Simulation summary

transition-state theory on rev-vdW-DF2//r²SCAN+rVV10 gives the reaction C6H6O3P* + H* → C6H6 + HO3P* at a full inhibitor layer of phenylphosphonic acid (bound by PhPO3H2 + OH* → PC6H5O3* + H* + H2O; 3.3 per nm²) on amorphous HfO2 with 6.7 OH per nm² (1.19 nm² cell) (remark: r2SCAN+rVV10 missed its lab check on layers' densities and losses; one patch of a glass that a learned potential made; other bonds change too) a log10 of the reverse rate constant in s⁻¹ at 250 °C of 8.0, an Arrhenius activation energy for desorption of the gaseous product at 250 °C of 0.34 eV and a log10 k in s⁻¹ for the product desorption step at 250 °C of 12.3.